Computed values

| compound | case | theory | remark | result |
|---|---|---|---|---|
| a-SiO₂ with an OH site density of 4.1 sites/nm² | reaction O-[C5H13O2Si]* + Hf(MeCp)2Me(OMe) → O-Hf(MeCp)2(OMe)* + [C5H13O2Si]Me (Hf(MeCp)2Me(OMe) = methoxo(methyl)bis(methylcyclopentadienyl)hafnium) at a full inhibitor layer of trimethoxy(propyl)silane (bound by Si(nPr)(OMe)3 + H* → SiC5H13O2* + CH4O; 2.8 per nm²), lateral cell area 1.45 nm², under 10 Pa of gas | transition-state theory on rev-vdW-DF2//r2SCAN+rVV10 | not checked against measurements; from a constrained structure, not a true saddle; one patch of a glass that a learned potential made; the final products' energy is unknown; the slab has a lower form; with estimated vibrations | log10 of the net rate per site in s⁻¹, ignoring competing reactions (150 °C) -44.3; log10 of the net rate per site in s⁻¹, ignoring competing reactions (250 °C) -36.6; log10 of the net rate per site in s⁻¹, ignoring competing reactions (350 °C) -31.3 |
| bare Mo(110) | reaction Mo(CO)6 → Mo(CO)5* + CO* at a full inhibitor layer of butanethiol (bound by BuSH → C4H9S* + ½ H2; 5.9 per nm²), less one molecule per cell,, 1.54 nm² cell, gas at 10 Pa | transition-state theory on rev-vdW-DF2//r2SCAN+rVV10 | not checked against measurements; a higher saddle may lie on the way; from a constrained structure, not a true saddle; the inhibitors move aside, over an unknown barrier; the product can fall back, so it assumes a further step that takes 1 s; with estimated vibrations | log10 of the net rate per site in s⁻¹, ignoring competing reactions (150 °C) -0.7; log10 of the net rate per site in s⁻¹, ignoring competing reactions (250 °C) -3.5; log10 of the net rate per site in s⁻¹, ignoring competing reactions (350 °C) -5.4 |
| amorphous HfO2 with 6.7 OH per nm² | reaction [C2H3O2]* + Hf(OtBu)4 → OtBu* + [C2H3O2]Hf(OtBu)3* (Hf(OtBu)4 = tetrakis(tert-butoxo)hafnium) at a full inhibitor layer of acetic acid (bound by AcOH + OH* → C2H3O2* + H2O; 6.7 per nm²), less one molecule per cell,, 1.19 nm² cell, gas at 10 Pa | transition-state theory on r2SCAN+rVV10 | not checked against measurements; crowded by its periodic images; from a constrained structure, not a true saddle; one patch of a glass that a learned potential made; other bonds change too; the product can fall back, so it assumes a further step that takes 1 s; with estimated vibrations | log10 of the net rate per site in s⁻¹, ignoring competing reactions (150 °C) -13.6; log10 of the net rate per site in s⁻¹, ignoring competing reactions (250 °C) -12.2; log10 of the net rate per site in s⁻¹, ignoring competing reactions (350 °C) -12.7 |
| bare Pt(111) surface | reaction MoO2Cl2 → MoO2Cl* + Cl*, lateral cell area 1.07 nm², under 10 Pa of gas | transition-state theory on r2SCAN+rVV10 | this method missed its lab check on sticking probabilities; a higher saddle may lie on the way; a lower path may exist; its electronic state is in doubt; the adsorbed molecule has a nearly broken bond; the product can fall back, so it assumes a further step that takes 1 s | log10 of the net rate per site in s⁻¹, ignoring competing reactions (150 °C) 2.8; log10 of the net rate per site in s⁻¹, ignoring competing reactions (250 °C) 2.3; log10 of the net rate per site in s⁻¹, ignoring competing reactions (350 °C) 1.5; log10 of the net rate per site in s⁻¹, ignoring competing reactions (450 °C) -0.4 |
| bare Co(0001) surface | reaction [C4H7O]* + HfCl4 → Cl* + [C4H7O]HfCl3* at a full inhibitor layer of butanal (bound by butanal → C4H7O* + ½ H2; 6.1 per nm²), less one molecule per cell,, lateral cell area 1.47 nm², under 10 Pa of gas | transition-state theory on r2SCAN+rVV10 | not checked against measurements; from a constrained structure, not a true saddle; the product can fall back, so it assumes a further step that takes 1 s; the reference layer relaxed to a lower form; the top may be a constrained point on the way into the layer; with estimated vibrations | log10 of the net rate per site in s⁻¹, ignoring competing reactions (150 °C) -3.9; log10 of the net rate per site in s⁻¹, ignoring competing reactions (250 °C) -3.3; log10 of the net rate per site in s⁻¹, ignoring competing reactions (350 °C) -4.4 |
| clean (100)-oriented TiN surface | reaction [C4H9N]H* + Ru(EtCp)2 → [C4H9N]Ru(EtCp)* + EtCpH (Ru(EtCp)2 = bis(ethylcyclopentadienyl)ruthenium) at a full inhibitor layer of butylamine (bound by BuNH2 → C4H10N* + ½ H2; 5.6 per nm²), lateral cell area 1.78 nm², under 10 Pa of gas | transition-state theory on r2SCAN+rVV10 | not checked against measurements; a structure isn't fully relaxed; from a constrained structure, not a true saddle; its electronic state is in doubt; the final products' energy is unknown; with estimated vibrations | log10 of the net rate per site in s⁻¹, ignoring competing reactions (150 °C) -80.7; log10 of the net rate per site in s⁻¹, ignoring competing reactions (250 °C) -65.5; log10 of the net rate per site in s⁻¹, ignoring competing reactions (350 °C) -55.1 |
| a-Ta₂O₅ with an OH site density of 4.7 sites/nm² | reaction Ru(tmm)(CO)3 → Ru(tmm)(CO)2* + CO (Ru(tmm)(CO)3 = tricarbonyl(trimethylenemethane)ruthenium) at a full inhibitor layer of butanethiol (bound by BuSH + OH* → C4H9S* + H2O; 3.1 per nm²), less one molecule per cell,, lateral cell area 1.27 nm², under 10 Pa of gas | transition-state theory on ωB97M-V//r2SCAN+rVV10 | not checked against measurements; an unconfirmed saddle; one patch of a glass that a learned potential made; the slab has a lower form; with estimated vibrations | log10 of the net rate per site in s⁻¹, ignoring competing reactions (150 °C) -15.8; log10 of the net rate per site in s⁻¹, ignoring competing reactions (250 °C) -12.9; log10 of the net rate per site in s⁻¹, ignoring competing reactions (350 °C) -11.0 |
| bare Cu(111) surface | reaction [C4H9O3P]H* + RuO4 → [C4H9O3P]RuO3(OH)* at a full inhibitor layer of butylphosphonic acid (bound by BuPO3H2 → PC4H10O3* + ½ H2; 5.4 per nm²), less one molecule per cell,, lateral cell area 1.48 nm², under 10 Pa of gas | transition-state theory on optB88-vdW//r2SCAN+rVV10 | not checked against measurements; from a constrained structure, not a true saddle; its electronic state is in doubt; the adsorbed precursor is ionized, so this holds only at about one per cell; the rate leaves out the wait in a deeper state, so may be far too fast; the reference layer relaxed to a lower form; the top may be a constrained point on the way into the layer; with estimated vibrations | log10 of the net rate per site in s⁻¹, ignoring competing reactions (150 °C) -0.5; log10 of the net rate per site in s⁻¹, ignoring competing reactions (250 °C) -0.5; log10 of the net rate per site in s⁻¹, ignoring competing reactions (350 °C) -2.0 |
| amorphous Si3N4 with 4.3 NH2 and 4.3 NH per nm² | reaction Ru(tmm)(CO)3 → Ru(tmm)(CO)2* + CO (Ru(tmm)(CO)3 = tricarbonyl(trimethylenemethane)ruthenium) at a full inhibitor layer of acetic acid (bound by AcOH + NH2* → C2H3O2* + NH3; 4.3 per nm²), less one molecule per cell,, 1.16 nm² cell, gas at 10 Pa | transition-state theory on rev-vdW-DF2//r2SCAN+rVV10 | not checked against measurements; its edge-sharing tetrahedra may be unusually reactive; one patch of a glass that a learned potential made; the slab has a lower form; with estimated vibrations | log10 of the net rate per site in s⁻¹, ignoring competing reactions (150 °C) -15.1; log10 of the net rate per site in s⁻¹, ignoring competing reactions (250 °C) -12.3; log10 of the net rate per site in s⁻¹, ignoring competing reactions (350 °C) -10.3 |
| a-Al₂O₃ with an OH site density of 7.2 sites/nm² | reaction Si(nBu)(OH)3 → C4H11O3Si* + H* (by O-H scission; Si(nBu)(OH)3 = butyltrihydroxysilane), lateral cell area 1.11 nm², under 10 Pa of gas | transition-state theory on ωB97M-V//r2SCAN+rVV10 | r2SCAN+rVV10 missed its lab check on sticking probabilities; crowded by its periodic images; one patch of a glass that a learned potential made; the product can fall back, so it assumes a further step that takes 1 s; the slab has a lower form | log10 of the net rate per site in s⁻¹, ignoring competing reactions (150 °C) -5.3; log10 of the net rate per site in s⁻¹, ignoring competing reactions (250 °C) -4.2; log10 of the net rate per site in s⁻¹, ignoring competing reactions (350 °C) -4.8; log10 of the net rate per site in s⁻¹, ignoring competing reactions (450 °C) -6.4 |
| bare Ru(0001) surface | reaction HfCl4 → HfCl3* + Cl* at a full inhibitor layer of trimethoxy(propyl)silane (bound by Si(nPr)(OMe)3 → SiC6H15O3* + ½ H2; 1.9 per nm²), less one molecule per cell,, lateral cell area 1.57 nm², under 10 Pa of gas | transition-state theory on rev-vdW-DF2//r2SCAN+rVV10 | not checked against measurements; the product can fall back, so it assumes a further step that takes 1 s; with estimated vibrations | log10 of the net rate per site in s⁻¹, ignoring competing reactions (150 °C) -2.8; log10 of the net rate per site in s⁻¹, ignoring competing reactions (250 °C) -2.2; log10 of the net rate per site in s⁻¹, ignoring competing reactions (350 °C) -1.7 |
| Si(100)-(2×1) with two H per dimer, one on each dimer atom | reaction Si-H* + HfCp2Cl2 → Si-Hf(C5H5)Cl2* + CpH (HfCp2Cl2 = dichlorobis(cyclopentadienyl)hafnium), lateral cell area 1.18 nm², under 10 Pa of gas | transition-state theory on optB88-vdW//r2SCAN+rVV10 | r2SCAN+rVV10 missed its lab check on sticking probabilities; with estimated vibrations | log10 of the net rate per site in s⁻¹, ignoring competing reactions (150 °C) -18.3; log10 of the net rate per site in s⁻¹, ignoring competing reactions (250 °C) -15.1; log10 of the net rate per site in s⁻¹, ignoring competing reactions (350 °C) -12.9; log10 of the net rate per site in s⁻¹, ignoring competing reactions (450 °C) -11.3 |
| a-TiO₂ with an OH site density of 4.1 sites/nm² | reaction MoO2Br2 → MoO2Br* + Br*, lateral cell area 1.46 nm², under 10 Pa of gas | transition-state theory on optB88-vdW//r2SCAN+rVV10 | r2SCAN+rVV10 missed its lab check on sticking probabilities; one patch of a glass that a learned potential made; the product can fall back, so it assumes a further step that takes 1 s; the saddle may be that of another motion; with estimated vibrations | log10 of the net rate per site in s⁻¹, ignoring competing reactions (150 °C) -1.9; log10 of the net rate per site in s⁻¹, ignoring competing reactions (250 °C) -4.3; log10 of the net rate per site in s⁻¹, ignoring competing reactions (350 °C) -5.9; log10 of the net rate per site in s⁻¹, ignoring competing reactions (450 °C) -7.0 |
| bare W(110) | reaction MoCl5 → MoCl4* + Cl* at a full inhibitor layer of trimethylamine (bound by NMe3 → C3H8N* + ½ H2; 3.4 per nm²), less one molecule per cell,, 1.48 nm² cell, gas at 10 Pa | transition-state theory on optB88-vdW//r2SCAN+rVV10 | not checked against measurements; an unconfirmed saddle; other bonds change too; with estimated vibrations | log10 of the net rate per site in s⁻¹, ignoring competing reactions (250 °C) 4.1; log10 of the net rate per site in s⁻¹, ignoring competing reactions (400 °C) 4.1; log10 of the net rate per site in s⁻¹, ignoring competing reactions (550 °C) 4.0 |
| a-MoO₃ with 4.1 OH/nm² (Mo native oxide model) | reaction Ru(EtCp)(NC4H4) → RuC11H13N(H)* (in which the surface's O-H bond parts, with what it took from the surface in brackets; Ru(EtCp)(NC4H4) = (ethylcyclopentadienyl)(pyrrolyl)ruthenium), lateral cell area 1.46 nm², under 10 Pa of gas | transition-state theory on HSE06-D3(BJ)//r2SCAN+rVV10 | r2SCAN+rVV10 missed its lab check on sticking probabilities; a higher saddle may lie on the way; its electronic state is in doubt; no saddle was found; one patch of a glass that a learned potential made; the product can fall back, so it assumes a further step that takes 1 s | log10 of the net rate per site in s⁻¹, ignoring competing reactions (150 °C) 4.0; log10 of the net rate per site in s⁻¹, ignoring competing reactions (250 °C) 0.8; log10 of the net rate per site in s⁻¹, ignoring competing reactions (350 °C) -1.7; log10 of the net rate per site in s⁻¹, ignoring competing reactions (450 °C) -3.5 |